HSE06 hybrid DFT predicts that a slab model of the (11-20) surface of rubidium hexafluororuthenate(V) (approximately 8 Å thick) has a largest on-site spin moment of 1.897 μ_B.

r2SCAN meta-GGA gives a neutral Te-on-Se antisite in Y8BiTe4Se3 (space group R-3m) (32-atom cell) a near-Fermi-level density of states (DOS, window half-width ≈ 0.4 eV) of 0.444 states/eV per atom.

GGA-PBEsol predicts that the (110) surface of MoRu3Al2 (space group P4/mmm) (8.4 Å film) (remark: doubtful: this method may have relaxed the cell to another structure than the given one) has a near-Fermi-level density of states (DOS, window half-width ≈ 0.2 eV) of 0.925 states/eV per atom.

r2SCAN meta-GGA predicts that a neutral gold-on-silicon antisite (3-fold site) in Au4Y3Si4 (space group Immm) (cell size N_atoms = 33) has a near-Fermi-level density of states (DOS, window half-width ≈ 0.4 eV) of 0.382 states/eV per atom.

DFT-LDA gives the (100) surface of Ag3AsSe4 (space group Pmn21) (11.9 Å film) a theoretical bandgap of 0.47 eV.

DFT-LDA predicts that HfSSe (space group C2/m) has an electron effective mass of 0.51 mₑ.

r2SCAN meta-GGA gives MnV2Br6 (space group C2/m) (remark: not the ground state) a largest on-site spin moment of 4.524 μ_B.

GGA-PBEsol gives the (010) surface of Sc2S3 (space group C2/c) (21.7 Å film) a CBM depth below vacuum of 4.56 eV.

HSE06 hybrid DFT predicts that ordered Al0.5In1.5O3 (space group Imm2) has a mean atomic volume of 12.7 Å^3/atom.

MGGAC gives a neutral lead monovacancy (next to 2 S and 2 Se) in Cd3PbS3Se (space group Cm) (cell size N_atoms = 32) (remark: doubtful) a total spin magnetic moment of the cell of 0.276 μ_B and a largest on-site spin moment of 0.028 μ_B.

SevenNet-0 (machine-learned potential) predicts that Sn7GaAg2Au2 (space group P1) (pair in the middle configuration) (remark: doubtful) has a pair interaction energy (negative = attractive) of -0.009 eV.

HSE06 hybrid DFT gives NiTiHf2(110) surface (space group P4/mmm) (d_slab = 6.6 Å) a near-Fermi-level density of states (DOS, window half-width ≈ 0.2 eV) of 0.915 states/eV per atom.

BEEF-vdW predicts that Al12Ni3CoTa8 (space group R-3m) has a mean atomic volume of 14.9 Å^3/atom.

TASK predicts that a slab model of the (110) surface of Ga2Cs2As2O (thickness ≈ 8 Å, indices referred to the ordered cell, Rb substituted for the outermost Cs) has an ionization potential of 3.18 eV.

HSE06 hybrid DFT gives a neutral lithium-on-yttrium antisite in tetragonal YLF (24-atom cell, chemical potentials of the pure elements) (remark: doubtful: the cell, or its vacuum, may be too small for this result) an E_form of 13.84 eV.

PET-OMat-S (machine-learned potential) gives a copper dopant on a palladium site in Pd3Mg4 (space group R-3) (1/12 substitution) a substitutional energy of 1.28 eV.

GGA-PBEsol predicts that Ag2PtMg6(10-11) surface (space group P-3m1) (d_slab = 11.0 Å) has a near-Fermi-level density of states (DOS, window half-width ≈ 0.2 eV) of 0.441 states/eV per atom.

PET-OMAD-S (machine-learned potential) gives Bi2HgRb2Cs2 (space group R-3m) an enthalpy of formation of -0.40 eV/atom.

r2SCAN-L predicts that CsCl-type CaPd (space group Pm-3m) (remark: doubtful) has an average Fermi velocity of 6.683 10⁵ m/s.

GGA-PBEsol predicts that KH2CoPO5 (space group Pmn21) has a largest on-site spin moment of 2.539 μ_B.

PET-MAD-S 1.6 (machine-learned potential) gives CuRh6Mg5(001) surface (space group Immm) (d_slab = 6.5 Å) a surface energy per unit area of 1.81 J/m2.

GGA-PBEsol predicts that the (010) surface of Y2LuScO6 (space group P21/c) (10.9 Å film) has a CBM depth below vacuum of 2.18 eV.

PET-MAD-S 1.6+D3(BJ) (machine-learned potential) gives Ca5SrSeTe5 (space group Cm) an incompressibility of 42 GPa.

DFT-LDA gives B substituting for C in Zr4CN3 (space group P4/mmm) (1 in 4) a near-Fermi-level density of states (DOS, window half-width ≈ 0.4 eV) of 0.302 states/eV per atom.